Simulation summary

With ωB97M-V/SMD//B3LYP-D4, we obtain for the first intermediate in the aqueous cleavage of the Ge-O bond of Ge(OH)3-OGe(OH)3 (a cluster model of GeO2) by water (3 further explicit waters, in pure water, associative path; at this point: adduct) a Wiberg bond index of the Ge–O bond to the leaving group of 0.70, a charge of the central Ge in Knizia's intrinsic atomic orbital scheme of 1.74 e and a net atomic charge of the leaving O from IAO population analysis of -0.94 e. With r²SCAN, we obtain for orthorhombic GeNbNi (Pnma) (axes b < a < c) a lattice parameter a of 6.297 Å, a lattice constant b of 3.754 Å and a c lattice constant of 7.175 Å. With PBEsol, we obtain for rutile TiO2 with 2 N for O and 1 O vacancy in 16 formula units (lowest arrangement found, stress-free, space group Cm, the ideal rutile cell's axes a ≤ b, single domain at 0 K and fixed strain) (remark: the same calculation in r2SCAN+rVV10 missed its lab check; the cell is polar, so this may be a frozen ferroelectric's response; undoped rutile TiO2 comes out much too soft) a static relative permittivity ε$_r$ (lowest principal value) of 87.3, a middle eigenvalue of ε$_{static}$ of 139 and a static dielectric constant κ along the highest-permittivity principal axis of 451. Calculations on SF4 adsorbed on Si0.5Ge0.5(100)-(2×1), with one H on each dimer atom (coverage 0.82 per nm², intact) with r2SCAN+rVV10 (remark: one random arrangement of the alloy; at best metastable, as a reacted form is lower in r2SCAN+rVV10) yield a distortion energy of the surface on adsorption of 0.01 eV, an adsorbate distortion energy of 0.01 eV, a ΔE$_{int}$ of the deformed adsorbate and slab of -0.33 eV, a nonlocal correlation contribution to the adsorption energy (dispersion) of -0.20 eV, a change in zero-point energy upon adsorption of 0.01 eV and a top harmonic vibrational wavenumber of the adsorbate of 841 cm-1.